{"formula": "Ba2Ag3Zn2", "sg": "C2/m", "xc": "DFT (r2SCAN)", "mean Bader charge (Ba) [e]": 1.18, "mean Bader charge (Ag) [e]": -0.60, "mean Bader charge (Zn) [e]": -0.28}
{"formula": "Na2RaAs4", "sg": "C2/c", "xc": "r2SCAN+rVV10", "mean Bader charge (Na) [e]": 0.83, "mean Bader charge (Ra) [e]": 1.36, "mean Bader charge (As) [e]": -0.76}
{"formula": "Li3Co2GaO6", "sg": "P-3m1", "xc": "r2SCAN+U", "mean Bader charge (Li) [e]": 0.90, "mean Bader charge (Co) [e]": 1.47, "mean Bader charge (Ga) [e]": 1.97, "mean Bader charge (O) [e]": -1.27}
{"formula": "Yb2HgO4", "sg": "C2/m", "xc": "DFT (r2SCAN)", "mean Bader charge (Yb) [e]": 2.15, "mean Bader charge (Hg) [e]": 0.86, "mean Bader charge (O) [e]": -1.29}
{"formula": "Sr2La2CuTi3O12", "sg": "P4/mmm", "xc": "r2SCAN+U", "mean Bader charge (Sr) [e]": 1.62, "mean Bader charge (La) [e]": 2.17, "mean Bader charge (Cu) [e]": 1.13, "mean Bader charge (Ti) [e]": 2.35, "mean Bader charge (O) [e]": -1.31}
{"formula": "Zn7Ga2", "sg": "P-31m", "xc": "DFT (r2SCAN)", "mean Bader charge (Zn) [e]": 0.02, "mean Bader charge (Ga) [e]": -0.08}
{"formula": "Sr2ScTeO6", "sg": "R-3", "xc": "DFT (r2SCAN)", "mean Bader charge (Sr) [e]": 1.63, "mean Bader charge (Sc) [e]": 2.06, "mean Bader charge (Te) [e]": 2.81, "mean Bader charge (O) [e]": -1.36}
{"formula": "Nb2V2GeSi", "sg": "P4mm", "xc": "DFT (r2SCAN)", "mean Bader charge (Nb) [e]": 0.88, "mean Bader charge (V) [e]": 0.59, "mean Bader charge (Ge) [e]": -1.47, "mean Bader charge (Si) [e]": -1.47}
{"formula": "Y2Co3Ni", "sg": "R-3m", "xc": "DFT (r2SCAN)", "mean Bader charge (Y) [e]": 1.47, "mean Bader charge (Co) [e]": -0.68, "mean Bader charge (Ni) [e]": -0.90}
{"formula": "TiMo", "sg": "Pmmn", "xc": "DFT (r2SCAN)", "mean Bader charge (Ti) [e]": 0.80, "mean Bader charge (Mo) [e]": -0.80}
{"formula": "Sr2YCu2CoO7", "sg": "Fmmm", "xc": "r2SCAN+U", "mean Bader charge (Sr) [e]": 1.61, "mean Bader charge (Y) [e]": 2.24, "mean Bader charge (Cu) [e]": 1.10, "mean Bader charge (Co) [e]": 1.54, "mean Bader charge (O) [e]": -1.32}
{"formula": "Ca3Rh2Cu", "sg": "P4/mmm", "xc": "DFT (r2SCAN)", "mean Bader charge (Ca) [e]": 1.27, "mean Bader charge (Rh) [e]": -1.41, "mean Bader charge (Cu) [e]": -0.98}
{"formula": "CsKGeS3", "sg": "C2/m", "xc": "r2SCAN+rVV10", "mean Bader charge (Cs) [e]": 0.82, "mean Bader charge (K) [e]": 0.84, "mean Bader charge (Ge) [e]": 1.41, "mean Bader charge (S) [e]": -1.02}
{"formula": "Rb2Mg3Br8", "sg": "C2/m", "xc": "r2SCAN+rVV10", "mean Bader charge (Rb) [e]": 0.86, "mean Bader charge (Mg) [e]": 1.72, "mean Bader charge (Br) [e]": -0.86}
{"formula": "RbPbSbBr6", "sg": "P312", "xc": "r2SCAN+rVV10", "mean Bader charge (Rb) [e]": 0.86, "mean Bader charge (Pb) [e]": 1.21, "mean Bader charge (Sb) [e]": 1.45, "mean Bader charge (Br) [e]": -0.59}
{"formula": "Ag3Cu2F7", "sg": "I4/mmm", "xc": "r2SCAN+U", "mean Bader charge (Ag) [e]": 0.81, "mean Bader charge (Cu) [e]": 1.45, "mean Bader charge (F) [e]": -0.76}
{"formula": "U2Nb3Ge4", "sg": "Pnma", "xc": "DFT (r2SCAN)", "mean Bader charge (U) [e]": 1.25, "mean Bader charge (Nb) [e]": 0.79, "mean Bader charge (Ge) [e]": -1.22}
{"formula": "Ba2PN3", "sg": "Cmcm", "xc": "DFT (r2SCAN)", "mean Bader charge (Ba) [e]": 1.42, "mean Bader charge (P) [e]": 3.43, "mean Bader charge (N) [e]": -2.09}
{"formula": "Y5Cr2C7", "sg": "Cmmm", "xc": "DFT (r2SCAN)", "mean Bader charge (Y) [e]": 1.71, "mean Bader charge (Cr) [e]": 0.94, "mean Bader charge (C) [e]": -1.49}
{"formula": "C8H15NO6", "sg": "P21", "xc": "r2SCAN+rVV10", "mean Bader charge (C) [e]": 0.68, "mean Bader charge (H) [e]": 0.20, "mean Bader charge (O) [e]": -1.19, "mean Bader charge (N) [e]": -1.31}
{"formula": "full-Heusler Ru2MnSi", "xc": "DFT (r2SCAN)", "mean Bader charge (Ru) [e]": -0.65, "mean Bader charge (Mn) [e]": 0.82, "mean Bader charge (Si) [e]": 0.48}
{"formula": "Cu5Zn2Ge", "sg": "I4/mmm", "xc": "DFT (r2SCAN)", "mean Bader charge (Cu) [e]": -0.04, "mean Bader charge (Zn) [e]": 0.17, "mean Bader charge (Ge) [e]": -0.12}
{"formula": "K2RaIrO4", "sg": "I-4m2", "xc": "DFT (r2SCAN)", "mean Bader charge (K) [e]": 0.83, "mean Bader charge (Ra) [e]": 1.62, "mean Bader charge (Ir) [e]": 1.36, "mean Bader charge (O) [e]": -1.16}
{"formula": "ErGa2", "sg": "P6/mmm", "xc": "DFT (r2SCAN)", "mean Bader charge (Er) [e]": 1.57, "mean Bader charge (Ga) [e]": -0.78}